Calculated properties

gaseous GeCl3(OSiMe3)⁺, doublet, cation of: trichloro(trimethylsiloxy)germane by ωB97X-D3(BJ) => widest Cl–Ge–O angle 107 degrees